DFT results

At the r2SCAN level, a (100) film of YInGaN3 (about 11 Å thick (on the ordered crystal's own axes), with Sb for the outermost N) shows an electron affinity of 3.99 eV. At the r2SCAN level, the (1 1 0) facet of CdSe$_4$Sn$_3$ [P4/mmm, tetragonal] (t$_{film}$ = 5.9 Å) shows an electron affinity of 3.65 eV. According to rMS-RPBEl, the (0 0 1) facet of H$_2$InO$_5$P [P$\bar{1}$, triclinic] (t$_{film}$ = 13.0 Å) has an electron affinity of 3.32 eV. At the HISS level, the (1 0 0) facet of FrNa$_2$S$_4$Sb [I$\bar{4}$2m, tetragonal] (t$_{film}$ = 11.0 Å) shows an electron affinity of 3.01 eV. According to TASK, the (0 1 0) facet of HfO$_6$PbSr$_2$ [P2$_1$/c, monoclinic] (t$_{film}$ = 8.8 Å) has an electron affinity of 3.55 eV. According to HSEsol+SOC, the (100) surface of Pb3S2Se [Immm] (4.2 Å film) has an electron affinity of 3.38 eV. According to LDA, a two-dimensional crystal of yttrium iodide has an electron affinity of 4.12 eV. According to HSE06, the (1 1 0) facet of Sn$_2$SrTe$_3$ [Pmc2$_1$, orthorhombic] (t$_{film}$ = 4.0 Å) has an electron affinity of 3.41 eV. According to SOGGA, the (1 1 0) facet of F$_8$Fe$_2$Hf [I$\bar{4}$2m, tetragonal] (t$_{film}$ = 3.5 Å) (remark: doubtful: the run may have ended in a false, metastable or unconverged electronic or spin state) has an electron affinity of 5.89 eV. At the PBEsol level, the (101) surface of Cu2CoBr4 [I-42m] (4.9 Å film) shows an electron affinity of 4.77 eV. According to r2SCAN, the (11-20) surface of BaRhO6I [P312] (10.5 Å film) has an electron affinity of 4.48 eV. At the HLE16 level, the (100) surface of SrCaMgAsSb [Cmc21] (9.0 Å film) shows an electron affinity of 2.94 eV. At the r²SCAN+rVV10 level, the (1 0 0) facet of AgAsO$_4$Zn [I$\bar{4}$, tetragonal] (t$_{film}$ = 5.0 Å) shows an electron affinity of 3.97 eV. According to r²SCAN+D3(BJ)-ATM, the (1 0 1) facet of AgLaOSe [P4/nmm, tetragonal] (t$_{film}$ = 11.2 Å) has an electron affinity of 1.63 eV. At the PBEsol level, the (11$\bar{2}$0) facet of Br$_6$K$_3$La [R$\bar{3}$, rhombohedral] (t$_{film}$ = 16.5 Å) shows an electron affinity of 3.02 eV.